Simulation summary

the (010) Al3 As2 Sb1 surface (space group Imm2) (18.8 Å slab) was studied in PBE, where its electron affinity χ equals 4.2 eV.
Co4 Ge3 Si1 (space group Im-3m) was studied in PBEsol, where its magnetization M equals 0.3 μ_B/atom.
the Pt-Cu compound PtCu₄ (space group Immm) was studied in MACE-MPA-0 (machine-learned potential), where its bulk elastic modulus equals 156 GPa.
Within PBE, WC-type ZrTe (remark: doubtful) is found to have a N(E) within ~0.2 eV of EF of 0.164 states/eV per atom.
the (111) vacancy-ordered double perovskite Cs₂HfCl₆ surface (17.8 Å slab) was studied in PBE, where its E_vac − E_VBM equals 6.8 eV.
manganese iridium germanide (Mn₂IrGe) (space group F-43m) was studied in vdW-DF2 (remark: doubtful: it includes the strain energy of another functional's geometry), where its ΔHf equals 0.1 eV/atom.
the (001) delta′-Ti₂N surface (space group I4₁/amd) (6.7 Å slab) was studied in LDA, where its E_surf equals 2.4 J m⁻².
Within PBE, the (11-20) Al1 As1 Ga1 N1 surface (space group P3m1) (5.4 Å slab) (remark: doubtful: it includes the strain energy of another functional's geometry) is found to have an E_surf of 0.3 J m⁻².